DFT results

Crystal	Symmetry	Case	Functional	Result
hcp Ag	P63/mmc	-	HSE06	density of states within about 0.4 eV of the Fermi level 0.252 states/eV per atom
Mo7Ni	Im-3m	Pt substituting for Ni, 1 in 4	r2SCAN	density of states within about 0.4 eV of the Fermi level 0.863 states/eV per atom
Sn3AsTe2	P-1	P substituting for Te, 1 in 12	LDA	density of states within about 0.4 eV of the Fermi level 0.461 states/eV per atom
Ti3Au3Zn3Al2Ga	P-1	-	r2SCAN	density of states within about 0.4 eV of the Fermi level 0.549 states/eV per atom; shear modulus (Hill average) 63.32 GPa; Young's modulus (Hill average) 164.0 GPa; energy of mixing from TiAuZnGa and TiAuZnAl in the Pmmm structure 0.134 meV/atom; Poisson's ratio (Hill average) 0.295; longitudinal speed of sound in a polycrystal 4.828 km/s